PBEsol gives MgGeN2 (space group No. 14) (+2% biaxial strain in the (010) plane, other dimensions held) an average electron effective mass of 0.23 m0.
PBE predicts that Cu2GaAlO4 (space group No. 164) has an average electron effective mass of 0.55 m0.
When CdS (wurtzite, P63mc) at ambient pressure is measured, the electron mass is 0.205 m_e (single crystal, exciton magneto-absorption). PBEsol predicts that zincblende CdS (at 1 GPa) has an average electron effective mass of 0.11 m0.
TPSS predicts that Mg3Cd4HgSe8 (space group Pm) (+2% biaxial strain in the (010) plane) has an average electron effective mass of 0.12 m0.